When ordered InP0.25As0.75 (space group P-43m) is calculated with PET-OMAD-S (machine-learned potential), the lowest optical phonon at the zone centre (negative if imaginary) is 51.59 cm⁻¹.